Task: estimate the HISS result for tetragonal CoPt4Ni4 (space group I4/mmm).
Answer: calculated band gap 0.00 eV

Task: estimate the DFT-r2SCAN result for Va_{V}⁰ (11-fold site) in hexagonal HfV6P4 (space group P-6m2) (33-atom cell).
Answer: mean outward shift of the defect site's first shell of neighbours -0.011 Å and largest shift of a host atom 0.123 Å

Q: What does PET-OMat-S (machine-learned potential) give for CoNi2 (space group P-3m1) (remark: without LO-TO splitting)?
A: The highest zone-center phonon frequency is 270 cm⁻¹.

Task: estimate the DFT-HSE06 result for Cr_{Ir}⁰ (site 1 of 2) in tetragonal CrIr2Rh (space group I-4m2) (32-atom cell).
Answer: density of states within about 0.4 eV of the Fermi level 0.618 states/eV per atom and spin polarisation near the Fermi level 22.24 %

Q: What does rev-vdW-DF2 give for a 2D form of monoclinic HfVS2Te2 (space group P2/m) (2 layers)?
A: The density of states within about 0.2 eV of the Fermi level is 0.629 states/eV per atom, the spin polarisation near the Fermi level is 62.77 % and the largest spin moment on one atom is 1.231 μB.

Q: What does DFT-PBEsol give for H_{i}⁰ in monoclinic Ba4SbS2 (space group P21/m) (28-atom cell)?
A: The density of states within about 0.4 eV of the Fermi level is 0.480 states/eV per atom.

Task: estimate the r²SCAN+rVV10 result for Bi_{Ge} (5-fold site) in tetragonal Fe2Ge3 (space group P-4c2) (1 in 24) (remark: doubtful: it includes the strain energy of another functional's geometry).
Answer: substitution energy 0.11 eV

Task: estimate the DFT-PBEsol result for Ga_{Pt} (site 3 of 3) in tetragonal Pt5Au (space group P4/mmm) (1 in 20).
Answer: substitution energy -1.78 eV

Q: What does DFT (LDA) give for a 2D form of monoclinic BiInSb2Se6 (space group Cm) (1 layer) (remark: doubtful)?
A: The ionization potential is 5.65 eV.

Task: estimate the TM result for S substituting for O (site 1 of 4) in Ba2Ta5O9 (space group P4/mmm) (1 in 18).
Answer: density of states within about 0.4 eV of the Fermi level 0.204 states/eV per atom

Task: estimate the r²SCAN+SOC result for the orthorhombic Lu2Pt (0 1 0) surface (space group Pnma) (9.2 Å film) (remark: doubtful: it includes the strain energy of another functional's geometry).
Answer: surface energy 1.28 J/m²

Q: What does DFT-HSE06 give for trigonal Na2TiF6 (space group P-31m)?
A: The lattice constant a is 5.401 Å, the lattice constant c is 4.656 Å, the density is 2.934 g/cm³, the mean distance to the nearest neighbour is 1.973 Å and the mean distance from Na to its 6 nearest neighbours is 2.314 Å.
Measurements on Na2TiF6 (hexagonal, P-3m1) find a density of 2.78 g/cm³.

Task: estimate the PET-OMat-S (machine-learned potential) result for the (100) surface of CeOBiS2 (space group P4/nmm) (6.0 Å film).
Answer: surface energy 0.62 J/m²

Task: estimate the DFT-HSE06 result for Sn_{V} in cubic CsVCl6 (space group F-43m) (1 in 4) (remark: doubtful: the run may have ended in a false, metastable or unconverged electronic or spin state).
Answer: calculated gap between filled and empty levels 0.000 eV

Task: estimate the DFT-PBEsol result for the tetragonal Ba4CaAg (1 1 0) surface (space group P4/mmm) (5.8 Å film).
Answer: density of states within about 0.2 eV of the Fermi level 1.409 states/eV per atom

Q: What does DFT-r2SCAN give for Hf5TaC2 (space group P3m1)?
A: The lattice constant a is 3.204 Å and the lattice constant c is 15.58 Å.